{"formula": "NaSi", "sg": "C2/c", "xc": "HSE06 hybrid DFT", "calculated band gap [eV]": 1.63}
{"formula": "BaMg2O3", "sg": "Cmc21", "xc": "DD-r2SCANH with spin-orbit coupling", "calculated band gap [eV]": 6.63}
{"formula": "kesterite-type Ag2ZnGeS4", "experiment": "Ag2ZnGeS4 (tetragonal, I-42m): band gap = 2.5 eV", "xc": "QSGW", "calculated band gap [eV]": 2.91}
{"formula": "RbLuO2", "sg": "R-3m", "xc": "G0W0 with spin-orbit coupling", "calculated band gap [eV]": 5.65}